Simulation summary

Calculations on VCu in P4/mmm with GGA-PBEsol yield an E_form of 0.1 eV atom⁻¹.

With PET-OMat-S (machine-learned potential), we obtain for Ti4TaCrB4 in P3m1 a softest optical mode frequency at q = 0 (negative if unstable) of -56.34 cm-1.

Calculations on Ba4IrO6 in R-3c with HLE17 yield a largest single-site spin moment (m_max) of 0.598 Bohr magnetons.

Calculations on PtGa2SnO6 in R3 with MACE-MPA-0 (machine-learned potential) yield an E_form of -1.4 eV atom⁻¹.